Simulation summary

Q: What does WC give for the ordered TaW$_{0.5}$Mo$_{0.5}$ (010) surface in Immm (thickness t = 9.2 Å)?
A: The theoretical bandgap is 0.0 eV.

Task: estimate the WC result for the dinickel boride (100) surface in I4/mcm (thickness t = 4.9 Å) (remark: doubtful: it includes the strain energy of another functional's geometry).
Answer: surface energy 3.0 J m-2

Task: estimate the PBEsol+D3(BJ) result for a substitutional S impurity at the N site (S$_{N}$) (site 1 of 2) in β-silicon nitride (sublattice concentration 1/16) (remark: doubtful: it includes the strain energy of another functional's geometry).
Answer: ΔE$_{sub}$ 4.8 eV

Task: estimate the rSCAN result for a 2D form of MoTeSe.
Answer: N(E) within ~0.4 eV of E$_F$ 0.251 states/eV per atom

Task: estimate the PET-MAD-S 1.6+D3(BJ) (machine-learned potential) result for the ordered Sc$_{0.5}$In$_{0.5}$N (100) surface in C2/m (thickness t = 9.7 Å).
Answer: surface energy 2.6 J m-2

Q: What does DFT-PBEsol give for a neutral Si vacancy (V$_{Si}$) (site 6 of 6) in GeC$_3$Si$_6$ in Cm (30-atom simulation cell)?
A: The max. displacement of host atoms is 0.417 angstrom.

Q: What does DFT (LDA) give for SnGe$_2$O$_6$ in C2 (remark: doubtful)?
A: The orientationally averaged effective hole mass (harmonic average) is 5.221 m₀.

Q: What does r2SCAN+rVV10 give for a 2D form of TiSnS$_4$ in Cm (3 monolayers) (remark: doubtful)?
A: The ionization potential (IP) is 6.6 eV.

Task: estimate the PBE+D3(BJ) result for the B32 LiZn (111) surface (thickness t = 14.2 Å) (remark: doubtful: the k-mesh, or the interpolation on it, may be too coarse).
Answer: N(E) within ~0.2 eV of E$_F$ 0.340 states/eV per atom

Q: What does DFT-r2SCAN give for ordered Sn$_{1.5}$Si$_{1.5}$N$_4$ in Pm?
A: The a-axis length is 8.207 angstrom, the unit-cell edge length b is 3.142 angstrom, the lattice constant c is 8.230 angstrom, the density is 4.941 g/cm3, the average nearest-neighbour interatomic distance is 1.813 angstrom and the conventional unit-cell parameter β is 119.0 °.

Task: estimate the PW91 result for the Ga$_2$AlNP$_2$ (100) surface in Imm2 (thickness t = 3.6 Å).
Answer: theoretical direct gap E$_g$,dir 1.125 eV

Task: estimate the DFT (LDA) result for the YCuTe$_2$ (11$\bar{2}$0) surface in P3m1 (thickness t = 4.3 Å).
Answer: theoretical direct gap E$_g$,dir 1.524 eV

Q: What does r2SCAN+rVV10 give for N substituting for C in C in Fmmm (1 in 48)?
A: The a-axis length is 2.452 angstrom, the unit-cell edge length b is 4.247 angstrom and the average bond length at the dopant site (3 nearest neighbors) is 1.404 angstrom.

Q: What does RPBE give for a 2D form of Pb$_4$SO$_3$?
A: The theoretical bandgap is 1.6 eV.

Task: estimate the r2SCAN+D3(BJ) result for a 2D form of NbSnS$_3$Se in Cm (1L).
Answer: average nearest-neighbour interatomic distance 2.475 angstrom, thickness t measured between outermost atomic centres 3.216 angstrom, a-axis length 3.595 angstrom and unit-cell edge length b 13.12 angstrom

Q: What does DFT-r2SCAN give for the CoNiAl$_2$ (001) surface in P2$_1$ (thickness t = 4.6 Å)?
A: The N(E) within ~0.2 eV of E$_F$ is 0.714 states/eV per atom.